First-principles data

According to DFT-r2SCAN, Hg3ZnS4 (I-42m) has a magnetization M of 0.00 μB per atom.

At the DFT-r2SCAN level, monoclinic TiFe14Co26Ni4Cu2Ga16Ge(001) surface (Pm) (remark: on the TiNi2Cu2Ga2Ge side of (001), N next to Ti, H to Ni and Ti) shows a NH3 dissociation barrier relative to the adsorbed molecule at the r2SCAN level of 0.96 eV and a transition-state energy E_TS for dissociative adsorption of NH3 (r²SCAN) of -0.23 eV.

According to DFT-r2SCAN, tetragonal Hf3Os2Sb2 (I4/mmm) has a formation energy from the elements of -0.52 eV/atom.

According to DFT-r2SCAN, cubic SrF2(111) surface (Fm-3m) has an ionization potential (IP) of 8.11 eV. Measurements on SrF2 (Fm-3m) find an ionisation energy of 10.96 eV (printed as work function, Fermi energy plus half the gap).

At the r2SCAN+rVV10 level, Gd3Al5O12 (Ia-3d) (remark: the magnetic order is undecided) shows a magnetization M of 0.00 μB per atom.

According to OFR2, orthorhombic Ru2TiAl (Pmma) has a magnetization M of 0.00 μB per atom.

At the the study of a defect in HSE06 (with r2SCAN+rVV10's lattice and size correction) level, interstitial H in Nb4P2S21 (C2) shows a HSE06 acceptor ionisation energy of the defect, measured from the top of the valence band of 0.57 eV, a deepest defect level from the nearest band edge (HSE06) of 0.57 eV, an E_C − E_D of interstitial hydrogen (HSE06) of 1.68 eV and an E_f(H_i⁺, E_F = E_VBM) from HSE06 referenced to H2(g) of 0.68 eV.

According to DFT-r2SCAN, triclinic Mg15GaSi15BAs32(011) surface (P1) (remark: may be polar) has an E_surf of 0.72 J/m^2.